Simulation summary

theta-Al₂O₃, complex of Si at the Al position and Si at the Al position (SiAl–SiAl), defect charge -1, electron spin 1/2, sites Al (CN 4, ⟨Al–O⟩ = 1.77 Å) and Al (CN 6, ⟨Al–O⟩ = 1.93 Å), point symmetry close to Cs
functional: DD-PBE0 on HSE06 geometries
remark: this charge is never the stable one
total aluminum spin population: 0.34 electrons
total oxygen spin population: 0.37 electrons
total silicon spin population: 0.29 electrons